First-principles data

r2SCAN+D3(BJ) predicts that BF2 (P21/c) (at 4 GPa) (remark: without LO-TO splitting) has a highest optical phonon frequency at Γ of 1446 cm-1.
DFT-PBEsol predicts that NbVW (P3m1, #156) has a ρ0λ averaged over transport directions of 5.766 10⁻¹⁶ Ω m², a product of resistivity and electron mean free path in the ab plane of 5.734 10⁻¹⁶ Ω m², a (ρλ)_c of 5.833 10⁻¹⁶ Ω m², a VRH Poisson's ratio of 0.389, a longitudinal sound velocity vl (polycrystalline) of 5.055 km/s and a polycrystalline transverse sound velocity of 2.158 km/s.
SevenNet-l3i5 (machine-learned potential) predicts that Ca2CuZn6 (P-3m1, #164) has a VRH shear modulus G of 13.72 GPa, an isotropic Young's modulus in the Voigt–Reuss–Hill (VRH) scheme of 38.05 GPa, a stiffness matrix element C11 of 69.46 GPa, a stiffness matrix element C12 of 42.88 GPa, a stiffness matrix element C13 of 51.50 GPa and a stiffness matrix element C33 of 80.97 GPa.
DFT-PBEsol predicts that GeSe2O6 (P2_1/c, #14) (+0.5% biaxial strain in the (100) plane) (remark: without LO-TO splitting) has a highest optical phonon frequency at Γ of 814 cm-1.
SG4 predicts that Zn4GaSn (Pmmm, #47) has an atomic volume of 17 Å³ per atom.
r2SCAN+D4 predicts that Zn2Ga2O5 (R3m, #160) (+3% biaxial strain in the (10-10) plane, other dimensions held) has an E_strained − E_unstrained of 23.06 meV atom⁻¹ and an average in-plane stress (tensile positive) of 10.65 GPa.
DFT-HSE06 predicts that SrMgCuSi2 (I-4m2) (remark: without LO-TO splitting) has a highest optical phonon frequency at Γ of 409 cm-1.
DFT-HSE06 gives CuRh3Al4 (Im-3m, #229) (remark: doubtful: the cell and its end members may not have kept one structure) a formation energy referenced to the Pm-3m phases of RhAl and CuAl of 12.77 meV atom⁻¹.
HSE12 gives AcLaTl2Se2S2 (P2/m, #10) (+0.75% shear strain between [010] and [100]) a calculated electronic band gap of 2.8 eV.
r2SCAN+rVV10 predicts that CrCuTe4 (P2/m, #10) (+3% biaxial strain in the (100) plane, other dimensions held) has a density of electronic states g(E) within roughly 0.2 eV on either side of the Fermi level of 0.293 states/eV per atom, a spin polarization near the Fermi level of -13.01 %, a maximum atom-resolved spin moment of 3.237 μB, an E_strained − E_unstrained of 14.42 meV atom⁻¹ and an average in-plane stress (tensile positive) of 2.802 GPa.
LAK gives Bi3O4Br (P4/mmm, #123) an energy at which optical absorption first reaches 10 per micrometre of 3.558 eV, a reflectance at 589 nm of 18.82 %, a n at 589 nm of 2.533, an extinction coefficient k at 589 nm of 0.000, a n at 193 nm of 2.459 and an extinction coefficient k at 193 nm of 1.710.
DFT-PBEsol predicts that Ti2Zn3Ga (Pmm2, #25) has a ΔHf of -0.3 eV atom⁻¹.
PET-OMat-S (machine-learned potential) gives Ti4S3O3 (C2, #5) a wavenumber of the lowest-lying optical phonon at the Brillouin zone centre (negative if imaginary) of 36.27 cm-1.
DFT-PBEsol predicts that W4GaGeC2 (P-6m2, #187) has a ΔHf of 0.0 eV atom⁻¹.
DFT-HSE06 predicts that AlRh2NiC (P4/mmm) (remark: without LO-TO splitting) has a highest optical phonon frequency at Γ of 513 cm-1.
DFT-HSE06 predicts that W2SeO5 (I4/mmm, #139) has a polycrystalline transverse sound velocity of 3.851 km/s and a Debye temperature from elastic constants of 513.2 K.
DFT-HSE06 gives V3Mo2 (R-3m, #166) (-1.5% uniaxial strain along [0001]) a calculated electronic band gap of 0.0 eV.
DFT-PBEsol gives Co4AlSi3 (Im-3m, #229) a density of electronic states g(E) within roughly 0.4 eV on either side of the Fermi level of 0.558 states/eV per atom, a spin polarization near the Fermi level of -32.30 %, a VRH shear modulus G of 93.18 GPa, an isotropic Young's modulus in the Voigt–Reuss–Hill (VRH) scheme of 246.2 GPa, a highest zone-center phonon frequency of the computed cell of 407.6 cm-1 and a maximum atom-resolved spin moment of 0.656 μB.
DFT-PBEsol predicts that CsBrF2 (R-3m) (-0.75% biaxial strain in the (0001) plane) has an E_strained − E_unstrained of 0.213 meV atom⁻¹ and an average in-plane stress (tensile positive) of -0.199 GPa.
DFT-PBEsol gives MoAu2Ag (P4/mmm) a K0 of 183 GPa.
DFT-PBEsol gives Ti4RhAg (P4/mmm) a density of electronic states g(E) within roughly 0.2 eV on either side of the Fermi level of 0.594 states/eV per atom, a VRH shear modulus G of 65.47 GPa, an isotropic Young's modulus in the Voigt–Reuss–Hill (VRH) scheme of 170.8 GPa, a stiffness matrix element C11 of 245.4 GPa, a stiffness matrix element C12 of 88.24 GPa and a stiffness matrix element C13 of 119.5 GPa.
N12-SX predicts that BaPbF4 (P4/mmm, #123) has a calculated minimum direct energy gap of 6.524 eV.
DFT-HSE06 gives Ac4N2S3 (C2/m) an atomic volume of 28 Å³ per atom.
DFT-r2SCAN gives CsRb3Te2 (P-4m2, #115) a conduction-band effective mass of 0.32 m0.